ordered Mg0.5Hg0.5S [No. 31] (on the lattice of MgHgSe2) was studied in SevenNet-l3i5 (machine-learned potential), where its lowest ω_opt(Γ) (< 0 if imaginary) equals 23.62 cm^-1.
Within DFT (r2SCAN), HfRuIrAl [No. 216] (+1% uniaxial strain along [111]) is found to have a lowest ω_opt(Γ) (< 0 if imaginary) of 170.8 cm^-1.
Within DFT (r2SCAN), Zn3SSe2 [No. 157] is found to have a lowest ω_opt(Γ) (< 0 if imaginary) of 59.57 cm^-1, a lattice thermal conductivity at room temperature, averaged over x, y and z of 14.48 W/(m K), a lattice thermal conductivity perpendicular to the c axis at room temperature of 14.70 W/(m K), a κ_L along the c axis at room temperature of 14.04 W/(m K) and a direction-averaged lattice contribution to the thermal conductivity at room temperature with every element isotopically pure of 15.09 W/(m K).
MgCoGe [No. 129] (+1.5% biaxial strain in the (001) plane, other dimensions held) was studied in hybrid DFT (HSE06), where its lowest ω_opt(Γ) (< 0 if imaginary) equals 146.4 cm^-1.
Within DFT (PBEsol), Sc6YBiO12 [No. 148] is found to have a lowest ω_opt(Γ) (< 0 if imaginary) of 41.08 cm^-1, a one-third of the trace of the high-frequency dielectric tensor of 4.984, a long-wavelength index of refraction (isotropic average) of 2.232 and a birefringence n_∥ − n_⊥ relative to the optic axis of 0.051.
Within SevenNet-l3i5+D3(BJ) (machine-learned potential), ordered Mg0.5Cd0.25Hg0.25Te [No. 156] is found to have a lowest ω_opt(Γ) (< 0 if imaginary) of 17.86 cm^-1.
Within DFT (r2SCAN), Be2CdSe2Te [No. 36] is found to have a lowest ω_opt(Γ) (< 0 if imaginary) of 50.56 cm^-1, a one-third of the trace of the high-frequency dielectric tensor of 6.592 and a long-wavelength index of refraction (isotropic average) of 2.568.
Within PET-MAD-S 1.6 (machine-learned potential), CaZrO3 (calcium zirconium trioxide) [No. 221] (on the lattice of CaGeO3) is found to have a lowest ω_opt(Γ) (< 0 if imaginary) of -337.0 cm^-1.
Cd2SiO4 (cadmium orthosilicate) [No. 122] was studied in MACE-MPA-0 (machine-learned potential), where its lowest ω_opt(Γ) (< 0 if imaginary) equals 60.10 cm^-1.
CaLaNb2O6 [No. 155] was studied in DFT (PBEsol), where its lowest ω_opt(Γ) (< 0 if imaginary) equals -56.91 cm^-1.
Within DFT (r2SCAN), WO3 [Pbcn] (at 9 GPa) is found to have a lowest ω_opt(Γ) (< 0 if imaginary) of -101.7 cm^-1.
Within PET-MAD-S 1.6 (machine-learned potential), Cu2ZnSnSe3Te [No. 8] (+2.4% biaxial strain in the (001) plane, other dimensions held) is found to have a lowest ω_opt(Γ) (< 0 if imaginary) of 62.58 cm^-1.
Within r2SCAN+D4, CuPS3 [P42/mnm] (+1.2% uniaxial strain along [001]) is found to have a lowest ω_opt(Γ) (< 0 if imaginary) of 43.50 cm^-1, a one-third of the trace of the high-frequency dielectric tensor of 6.722 and a long-wavelength index of refraction (isotropic average) of 2.593.
MgZnHg4Se4Te2 [No. 8] (at 2 GPa) was studied in DFT (r2SCAN), where its lowest ω_opt(Γ) (< 0 if imaginary) equals 17.04 cm^-1.
Within MACE-MPA-0 (machine-learned potential), PbGaAlSe4 [No. 125] (on the lattice of PbGaAlS4) is found to have a lowest ω_opt(Γ) (< 0 if imaginary) of 15.62 cm^-1.
ordered Sr0.5Ca0.5Au [No. 225] was studied in PET-MAD-S 1.6 (machine-learned potential), where its lowest ω_opt(Γ) (< 0 if imaginary) equals 52.01 cm^-1.
Co2Ag3 [R-3m] was studied in PET-OMat-S (machine-learned potential), where its lowest ω_opt(Γ) (< 0 if imaginary) equals 44.15 cm^-1.
Within MACE-MPA-0 (machine-learned potential), BaNi3Cu2 [No. 191] is found to have a lowest ω_opt(Γ) (< 0 if imaginary) of 55.13 cm^-1.
Within DFT (r2SCAN), AgBi3O6 [P2/m] is found to have a lowest ω_opt(Γ) (< 0 if imaginary) of 31.27 cm^-1.
N (elemental nitrogen) [No. 20] (at 1 GPa) was studied in MACE-MPA-0+D3(BJ) (machine-learned potential), where its lowest ω_opt(Γ) (< 0 if imaginary) equals 71.81 cm^-1.
Within DFT (r2SCAN), Ga4Al2PSb5 [No. 156] is found to have a lowest ω_opt(Γ) (< 0 if imaginary) of 31.65 cm^-1.
α-carbon monoxide [No. 198] (at 1 GPa) was studied in HSE06+D3, where its lowest ω_opt(Γ) (< 0 if imaginary) equals 52.82 cm^-1.
Within HISS, BaCuInSi2 [No. 119] (on the lattice of BaCuAlSi2) is found to have a lowest ω_opt(Γ) (< 0 if imaginary) of -26.26 cm^-1.
Mn2FeNi [No. 25] (at 2 GPa) was studied in MACE-MPA-0 (machine-learned potential), where its lowest ω_opt(Γ) (< 0 if imaginary) equals 128.4 cm^-1.